trigonal intermetallic MoRe (P3m1), external pressure of 16 GPa by TPSS → DOS within ~0.2 eV of E_F 1.078 states/eV per atom, average Fermi velocity 3.879 10⁵ m/s
Ni2GaBi (Pmn21) by GGA-PBE → DOS within ~0.2 eV of E_F 0.589 states/eV per atom
WVS4 (P-6m2), -2% biaxial strain in the (0001) plane by PBE+D3(BJ) → DOS within ~0.2 eV of E_F 0.345 states/eV per atom, spin polarisation in the vicinity of the Fermi level -22.68 %, maximum local spin moment 0.584 μB, strain energy per atom 11.96 meV per atom, average of the two in-plane principal stresses (tension taken as positive) -5.636 GPa
orthorhombic intermetallic Ni2CuSn (Amm2), external pressure of 6 GPa by LDA → DOS within ~0.2 eV of E_F 0.600 states/eV per atom